Simulation summary

[r2SCAN+rVV10] (001)-oriented monoclinic La₃RhC₄ surface (C2/m, monoclinic): vacuum work function = 2.4 eV
[DFT (r2SCAN)] 6H-GaAs (P63mc), (11-20) surface: E_vac − E_VBM = 5.2 eV; vs experimental value: GaAs (F-43m): ionisation energy 5.5 eV (photoemission threshold)